Simulation summary

crystal & case & functional & remark & result \\
\hline
reaction Ru(EtCp)2* → Ru(cyclo[C(CH2CH3)CCHCHCH])(EtCp)* + H* on Ru(10-15) precovered with 5.9 CO per nm² & in-plane cell area 1.69 nm² & rev-vdW-DF2 & the barrier may be too low, as DFT didn't follow the whole path & d(C–H) at the transition state for the bond being cleaved 1.44 angstrom; transition-state imaginary-mode wavenumber with immobile slab atoms, sign dropped 747 1/cm; net Bader charge on the adsorbate in the activated complex 0.19 e; zero-point energy correction to the forward activation energy -0.07 eV \\
bixbyite In$_{2}$O$_{3}$ & Zn$_{In}$–Si$_{In}$ pair, charge +1, spin 1/2, on the In site with 6 O at a mean 2.19 Å and the In site with 6 O at a mean 2.19 Å, about C1 symmetry, nucleus: O with 3 In at 2.12 to 2.20 Å and 1 O at 2.23 Å, with the most spin & hybrid DFT (HSE06) & a lower, rearranged state exists & oxygen-17 hyperfine interaction tensor eigenvalue closest to zero 20.4 MHz; principal component of A(¹⁷O) with the second-largest magnitude 21.5 MHz; principal component of A(¹⁷O) with the largest absolute value -250 MHz; core-polarization contribution to the ¹⁷O isotropic hyperfine coupling constant 78.9 MHz \\